First-principles data

RbK2PtO2 [Pnnm] by r²SCAN -> electron occupation of the 4p subshell per rubidium atom 6.0, VBM-referenced center of mass of the occupied Rb 4p partial DOS -12.25 eV, electron occupation of the 3p subshell per potassium atom 5.9, VBM-referenced center of mass of the occupied K 3p partial DOS -14.51 eV, electron occupation of the 5d subshell per platinum atom 8.6, VBM-referenced center of mass of the occupied Pt 5d partial DOS -2.67 eV
CsTl$_2$Bi$_2$Cl$_9$ [P$\bar{3}$m1] by r²SCAN+rVV10 -> electron occupation of the 5p subshell per cesium atom 6.0, VBM-referenced center of mass of the occupied Cs 5p partial DOS -7.05 eV, electron occupation of the 6s subshell per thallium atom 2.0, VBM-referenced center of mass of the occupied Tl 6s partial DOS -3.82 eV, electron occupation of the 6p subshell per thallium atom 0.6, electron occupation of the 6s subshell per bismuth atom 2.0
clinopyroxene LiFeSi$_2$O$_6$ [C2/c] by r²SCAN+U -> electron occupation of the 3d subshell per iron atom 5.6, VBM-referenced center of mass of the occupied Fe 3d partial DOS -5.56 eV, electron occupation of the 3p subshell per silicon atom 0.9, VBM-referenced center of mass of the occupied Si 3p partial DOS -4.66 eV, electron occupation of the 2p subshell per oxygen atom 5.2, VBM-referenced center of mass of the occupied O 2p partial DOS -2.84 eV
Ba$_2$In$_2$Sn$_3$ [C2/m] by r²SCAN -> electron occupation of the 5s subshell per tin atom 1.5, DOS-weighted average of E − E$_F$ over occupied Sn 5s states -7.18 eV, electron occupation of the 5p subshell per tin atom 2.9, DOS-weighted average of E − E$_F$ over occupied Sn 5p states -2.55 eV
YAgAu [P4/nmm] by r²SCAN -> electron occupation of the 4d subshell per yttrium atom 2.3, DOS-weighted average of E − E$_F$ over occupied Y 4d states -2.66 eV, electron occupation of the 4d subshell per silver atom 9.8, DOS-weighted average of E − E$_F$ over occupied Ag 4d states -5.12 eV, electron occupation of the 5d subshell per gold atom 9.6, DOS-weighted average of E − E$_F$ over occupied Au 5d states -4.94 eV
C$_{18}$H$_{20}$N$_4$O$_8$ [P$\bar{1}$] by r²SCAN+rVV10 -> electron occupation of the 2p subshell per carbon atom 2.6, VBM-referenced center of mass of the occupied C 2p partial DOS -5.37 eV, electron occupation of the 1s subshell per hydrogen atom 0.6, VBM-referenced center of mass of the occupied H 1s partial DOS -6.71 eV, electron occupation of the 2p subshell per oxygen atom 4.7, VBM-referenced center of mass of the occupied O 2p partial DOS -3.52 eV
C12H10O2S2 [P21/c] by r²SCAN+rVV10 -> electron occupation of the 2p subshell per carbon atom 2.8, VBM-referenced center of mass of the occupied C 2p partial DOS -4.50 eV, electron occupation of the 1s subshell per hydrogen atom 0.7, VBM-referenced center of mass of the occupied H 1s partial DOS -5.53 eV, electron occupation of the 2p subshell per oxygen atom 4.6, VBM-referenced center of mass of the occupied O 2p partial DOS -2.91 eV
Cs$_5$Au$_4$At [I4/m] by r²SCAN -> electron occupation of the 5p subshell per cesium atom 6.0, VBM-referenced center of mass of the occupied Cs 5p partial DOS -7.64 eV, electron occupation of the 5d subshell per gold atom 10, VBM-referenced center of mass of the occupied Au 5d partial DOS -1.16 eV, electron occupation of the 6p subshell per astatine atom 5.7, VBM-referenced center of mass of the occupied At 6p partial DOS -0.87 eV
LiInThCl6 [P-31c] by r²SCAN+rVV10 -> electron occupation of the 5s subshell per indium atom 2.0, VBM-referenced center of mass of the occupied In 5s partial DOS -1.78 eV, electron occupation of the 5p subshell per indium atom 0.7, electron occupation of the 6d subshell per thorium atom 2.0, electron occupation of the 5f subshell per thorium atom 0.6, VBM-referenced center of mass of the occupied Th 5f partial DOS -2.48 eV
Sc$_2$RhSn [P4/mmm] by r²SCAN -> electron occupation of the 5p subshell per tin atom 3.0, DOS-weighted average of E − E$_F$ over occupied Sn 5p states -3.16 eV
paramontroseite vanadium dioxide by r²SCAN+U -> electron occupation of the 3d subshell per vanadium atom 2.9, VBM-referenced center of mass of the occupied V 3d partial DOS -3.44 eV, electron occupation of the 2p subshell per oxygen atom 4.8, VBM-referenced center of mass of the occupied O 2p partial DOS -3.80 eV
Y$_3$PdCu$_3$ [Imm2] by r²SCAN -> electron occupation of the 4d subshell per yttrium atom 2.1, DOS-weighted average of E − E$_F$ over occupied Y 4d states -2.08 eV, electron occupation of the 4d subshell per palladium atom 9.3, DOS-weighted average of E − E$_F$ over occupied Pd 4d states -3.57 eV, electron occupation of the 3d subshell per copper atom 9.7, DOS-weighted average of E − E$_F$ over occupied Cu 3d states -3.24 eV